Rh3Al2In (space group P4/mmm)
functional: PET-OMat-S (machine-learned potential)
formation enthalpy: -0.84 eV atom⁻¹